Simulation summary

Compound; Space group; Theory; Volume per atom [Å^3/atom]
Ti3Os2; P4/mmm; DFT (r2SCAN); 15.1